Calculated properties

GeBiSbSe4 in Cm by PET-OMat-S (machine-learned potential) (remark: doubtful: it includes the strain energy of another functional's geometry) → formation enthalpy -0.27 eV per atom
tetratantalum hafnium pentacarbide in R$\bar{3}$m, no. 166 by PET-OMAD-S (machine-learned potential) → formation enthalpy -0.78 eV per atom
AgNiMnGe in F$\bar{4}$3m, no. 216 by GGA-PBEsol → formation enthalpy 0.12 eV per atom
T-yttrium orthoniobate by SevenNet-l3i5 (machine-learned potential) → formation enthalpy -3.09 eV per atom
Sn$_3$Ni$_3$Si in Cm, no. 8 by r²SCAN → formation enthalpy -0.16 eV per atom
ZrNbN2 in P-3m1 by PET-OMAD-S (machine-learned potential) → formation enthalpy -1.57 eV per atom
BaSrTi2O6 in P4mm by revTPSS (remark: doubtful: it includes the strain energy of another functional's geometry) → formation enthalpy -3.17 eV per atom
SnTaS$_4$ in P$\bar{6}$m2, no. 187 by SCAN (remark: doubtful: it includes the strain energy of another functional's geometry) → formation enthalpy -0.60 eV per atom
Al3InN4 in Pm-3m by PET-MAD-S 1.6 (machine-learned potential) → formation enthalpy -0.87 eV per atom
Mg2Cd2S3Se in P3m1 by GGA-PBE → formation enthalpy -1.03 eV per atom
Sr$_2$OCl$_2$ in Cmmm, no. 65 by SevenNet-0 (machine-learned potential) → formation enthalpy -2.51 eV per atom
Ti$_2$PbBaO$_6$ in Amm2, no. 38 by GGA-PBE → formation enthalpy -2.67 eV per atom